cubic AlLaO$_{3}$ [Pm$\bar{3}$m, cubic], ε$_{biax}$ = +1% in the (111) plane; PET-OMAD-S (machine-learned potential); energy difference ΔE with respect to the unstrained lattice: 3.094 meV per atom; direction-averaged in-plane stress σ$_{ip}$ (positive for tension): 4.442 GPa
As$_{2}$CaMg$_{2}$ [P$\bar{3}$m1, trigonal], ε$_{biax}$ = -0.8% in the (0001) plane; DFT-PBE; energy difference ΔE with respect to the unstrained lattice: 1.184 meV per atom; direction-averaged in-plane stress σ$_{ip}$ (positive for tension): -0.989 GPa
vacancy-ordered double perovskite Cl$_{6}$Cs$_{2}$Hf, ε$_{biax}$ = +3% in the (110) plane; DFT-PBEsol; energy difference ΔE with respect to the unstrained lattice: 2.880 meV per atom; direction-averaged in-plane stress σ$_{ip}$ (positive for tension): 0.566 GPa
GeO$_{6}$Si$_{2}$ [C2, monoclinic], ε$_{biax}$ = -0.8% in the (100) plane; PET-OMAD-S (machine-learned potential); energy difference ΔE with respect to the unstrained lattice: 0.422 meV per atom; direction-averaged in-plane stress σ$_{ip}$ (positive for tension): -0.638 GPa